Simulation summary

Sc<sub>7</sub>TaAg<sub>4</sub>Zn<sub>4</sub> intermetallic (C2/m), far configuration by PET-OMAD-S (machine-learned potential) => E<sub>int</sub> of the pair (< 0 for attraction) -0.003 eV
zinc aluminum selenide (ZnAl<sub>2</sub>Se<sub>4</sub>) (I-42m), (101) surface, thickness t = 14.6 Å by LDA => ionization energy 6.2 eV
LaRu2GeP (I4mm), (100) surface, 6.2 Å film by HSE06 => calculated band gap E<sub>g</sub> 0.0 eV
Cd3Zn13Au2Se12Te6 (Cm), middle pair by MACE-MPA-0 (machine-learned potential) => E<sub>int</sub> of the pair (< 0 for attraction) 0.009 eV
beta-Cu2V2O7 (C2/c) by PBEsol+DMFT (remark: not the ground state) => largest local d moment surviving at long times in the paramagnet 0.873 μB, highest instantaneous on-site magnetic moment of the d electrons 0.963 μB
RhNiCu<sub>2</sub>Al<sub>4</sub> intermetallic (C2), Pt at the Ni position (PtNi), 1 out of 4 by OFR2 (remark: doubtful: it includes the strain energy of another functional's geometry) => substitutional energy -0.6 eV
BiSb<sub>3</sub>S<sub>2</sub>Te<sub>4</sub> (Pm), atomically thin sheet, 2 ML by HSEsol (remark: doubtful) => ionization energy 5.1 eV
Ba<sub>3</sub>SrCd<sub>4</sub>Sb<sub>4</sub>Br<sub>4</sub> (Pm) by PET-MAD-S 1.6 (machine-learned potential) => volume 34 Å^3/atom
CoTeO<sub>3</sub> (Pnma), (001) surface, thickness t = 7.9 Å by PBEsol (remark: not the ground state) => ionization energy 4.5 eV
IrPt intermetallic (P4/nmm), (100) surface, thickness t = 5.5 Å by r²SCAN+SOC => N(E) within ~0.2 eV of E<sub>F</sub> 1.143 states/eV per atom
Zr<sub>2</sub>N<sub>2</sub>O (C2/m) by SCAN+rVV10 (remark: doubtful: it includes the strain energy of another functional's geometry) => formation energy from the elements -2.5 eV atom⁻¹
spinel Yb<sub>2</sub>MnS<sub>4</sub>, neutral Yb-on-Mn antisite (YbMn), 28-atom cell, chemical potentials of the pure elements by LDA (remark: doubtful: it includes the strain energy of another functional's geometry) => formation energy -3.2 eV
indium telluride (In<sub>2</sub>Te<sub>3</sub>) (P1), atomically thin sheet, 2 ML by LDA (remark: doubtful) => conduction band minimum below the vacuum level 5.3 eV
cesium sodium hydride (CsNa<sub>2</sub>H<sub>3</sub>) (Immm) by PBEsol => directionally averaged hole effective mass (harmonic mean) 1.006 m_0, Voigt–Reuss–Hill shear modulus 11.61 GPa, Young's modulus E in the Hill approximation 28.34 GPa, Poisson's ratio (Hill) 0.221, polycrystalline longitudinal sound velocity 3.506 km s⁻¹
Ti<sub>4</sub>Ni<sub>7</sub>AgAl<sub>4</sub> intermetallic (P-43m) by HSE06 => N(E) within ~0.4 eV of E<sub>F</sub> 0.530 states/eV per atom
Ta<sub>7</sub>Cr<sub>6</sub> intermetallic, slab cut parallel to the (10-11) plane, ~8 Å thick by vdW-DF-cx => work function Φ 4.3 eV